According to PBE, SrPbTi2O6 in P4mm (at 5 GPa) has a V/N of 12.2 Å^3/atom.